Calculated properties

Task: estimate the r2SCAN+rVV10 result for Si4Se3S (C2, #5).
Answer: ΔE_mix vs. C2/m SiS and C2/m SiSe 0.893 meV atom⁻¹